Calculated properties

Compound; Space group; Case; Theory; Remark; γ_surf [J/m^2]
SnGe3Te4; Cm; (010) surface, 4.2 Å slab; PET-MAD-S 1.6 (machine-learned potential); -; 0.20
Mg2Pt3O8 (magnesium platinum oxide); R-3m; (0001) surface, 4.8 Å slab; GGA-PBE; doubtful: it includes the strain energy of another functional's geometry; 0.78
HgZnSe2; P3m1; (11-20) surface, 8.3 Å film; GGA-PBE; doubtful: it includes the strain energy of another functional's geometry; 0.11
tetragonal CsO2; I4/mmm; (100) surface, 4.5 Å film; r2SCAN meta-GGA; doubtful: it includes the strain energy of another functional's geometry; 0.22
B19 MgCd; -; (110) surface, 4.1 Å slab; GGA-PBEsol; doubtful: it includes the strain energy of another functional's geometry; 0.83
TiN (titanium nitride); -; (110) surface, 8.9 Å slab; GGA-PBE; doubtful: it includes the strain energy of another functional's geometry; 2.60
RbFe2Bi2 intermetallic; I4/mmm; (101) surface, 7.0 Å slab; GGA-PBEsol; -; 0.66
Ta5NbN6; P-62m; (10-10) surface, 9.0 Å film; PET-OMat-S (machine-learned potential); -; 2.81